Calculated properties

Formula	Case	Method	Remark	Incorporation energy E_inc, negative for favourable incorporation [eV]
clean Ge(001)-2×1	reaction Sn (adatom) + Ge (top layer) → Sn (top layer) + Ge (adatom) (incorporation of an adatom), 2.56 nm² cell	RPBE//r2SCAN+rVV10	not checked against measurements	0.13
clean Si(001)-2×1, with its top layer of As	reaction Ga (adatom) + As (top layer) → Ga (top layer) + As (adatom) (incorporation of an adatom), 2.36 nm² cell	rev-vdW-DF2//r2SCAN+rVV10	not checked against measurements	0.13
clean Si(001)-2x1, Sb top layer	reaction C (adatom) + Sb (top layer) → C (top layer) + Sb (adatom) (incorporation of an adatom), 2.36 nm² cell	rev-vdW-DF2//r2SCAN+rVV10	not checked against measurements; a structure isn't fully relaxed; includes a rearrangement of the surface; its electronic state is in doubt	-2.00
clean Si(001)-2×1, strained by −3.0% in its plane	reaction In (adatom) + Si (top layer) → In (top layer) + Si (adatom) (incorporation of an adatom), 2.22 nm² cell	rev-vdW-DF2//r2SCAN+rVV10	not checked against measurements; includes a rearrangement of the surface	0.96
clean (112̄0)-oriented AlN surface	reaction Sc (adatom) + Al (top layer) → Sc (top layer) + Al (adatom) (incorporation of an adatom), 1.07 nm² cell	HSE06-D3(BJ)//r2SCAN+rVV10	not checked against measurements; includes a rearrangement of the surface	-1.32
clean (112̄0)-oriented GaN surface	reaction Al (adatom) + Ga (top layer) → Al (top layer) + Ga (adatom) (incorporation of an adatom), 1.14 nm² cell	HSE06-D3(BJ)//r2SCAN+rVV10	not checked against measurements; includes a rearrangement of the surface	-1.69
clean Ge(001) 2×1	reaction Te (adatom) + Ge (top layer) → Te (top layer) + Ge (adatom) (incorporation of an adatom), 2.56 nm² cell	RPBE//r2SCAN+rVV10	not checked against measurements	-0.21
clean Si(001) 2×1	reaction As (adatom) + Si (top layer) → As (top layer) + Si (adatom) (incorporation of an adatom), 2.36 nm² cell	HSE06-D3(BJ)//r2SCAN+rVV10	not checked against measurements	-0.37
clean (112̄0)-oriented AlN surface	reaction Si (adatom) + Al (top layer) → Si (top layer) + Al (adatom) (incorporation of an adatom), 1.07 nm² cell	r2SCAN+rVV10	not checked against measurements; includes a rearrangement of the surface	-0.43
clean Si(001)-2×1, with its top layer of Sb	reaction S (adatom) + Sb (top layer) → S (top layer) + Sb (adatom) (incorporation of an adatom), 2.36 nm² cell	RPBE//r2SCAN+rVV10	not checked against measurements	0.14
clean (112̄0)-oriented GaN surface	reaction Ge (adatom) + Ga (top layer) → Ge (top layer) + Ga (adatom) (incorporation of an adatom), 1.14 nm² cell	ωB97M-V//r2SCAN+rVV10	not checked against measurements	-0.55
clean Si(001)-2x1, Ge top layer	reaction Sb (adatom) + Ge (top layer) → Sb (top layer) + Ge (adatom) (incorporation of an adatom), 2.36 nm² cell	rev-vdW-DF2//r2SCAN+rVV10	not checked against measurements	-0.39
clean (110)-oriented GaAs surface	reaction In (adatom) + Ga (top layer) → In (top layer) + Ga (adatom) (incorporation of an adatom), 1.35 nm² cell	RPBE//r2SCAN+rVV10	not checked against measurements	0.46
clean Ge(001) 2×1	reaction B (adatom) + Ge (top layer) → B (top layer) + Ge (adatom) (incorporation of an adatom), 2.56 nm² cell	HSE06-D3(BJ)//r2SCAN+rVV10	not checked against measurements; includes a rearrangement of the surface	-0.94
clean (112̄0)-oriented InN surface	reaction Si (adatom) + In (top layer) → Si (top layer) + In (adatom) (incorporation of an adatom), 1.40 nm² cell	rev-vdW-DF2//r2SCAN+rVV10	not checked against measurements; includes a rearrangement of the surface	-2.97
clean Ge(001)-2×1	reaction Al (adatom) + Ge (top layer) → Al (top layer) + Ge (adatom) (incorporation of an adatom), 2.56 nm² cell	HSE06-D3(BJ)//r2SCAN+rVV10	not checked against measurements	-0.15